Computed values

| Compound | System | Functional | Remark | Result |
|---|---|---|---|---|
| bare Al(111) | ordered monolayer of the thiol C10H5F17S (R-SH → RS* + ½ H2, R = 1H,1H,2H,2H-perfluorodecyl), 3.63 molecules per nm², 1 per cell | BEEF-vdW on rev-vdW-DF2 geometries | not checked against measurements; a thicker slab binds a little more weakly | reaction energy per molecule (from the uncoated surface and the gas, negative if favourable) -1.85 eV |
| Pt(111) (clean surface) | ordered monolayer of the amine C8H19N (R-NH2 → RNH2*, R = octyl), 5 molecules per nm², 1 per cell | rev-vdW-DF2 | not checked against measurements | reaction energy per molecule (from the uncoated surface and the gas, negative if favourable) -1.52 eV; reaction energy per area (from the uncoated surface and the gas, negative if favourable) -7.6 eV/nm²; work function of the uncoated surface 5.99 eV |
| Ag(111) (clean surface) | ordered monolayer of the thiol C12H23F3S (R-SH → RS* + ½ H2, R = 12,12,12-trifluorododecyl), 3.47 molecules per nm², 1 per cell | rev-vdW-DF2 | not checked against measurements; without the metal adatoms that real thiolates bind | reaction energy per molecule (from the uncoated surface and the gas, negative if favourable) -1.72 eV; reaction energy per area (from the uncoated surface and the gas, negative if favourable) -6.0 eV/nm² |
| Ni(111) (clean surface) | ordered monolayer of the amine C12H27N (R-NH2 → RNH2*, R = dodecyl), 5.5 molecules per nm², 2 per cell | r²SCAN+rVV10 on rev-vdW-DF2 geometries | not checked against measurements | reaction energy per molecule (from the uncoated surface and the gas, negative if favourable) -1.79 eV; work function of the uncoated surface 5.02 eV |